Computed values

| Formula | Symmetry | Case | Method | Remark | Ionization energy [eV] |
|---|---|---|---|---|---|
| orthorhombic Ho2 S4 Zn1 | No. 62 | (100) facet, terminated by Ho over 2 S, from the bulk band edges | DFT-r2SCAN | 4f levels left out | 6.8 |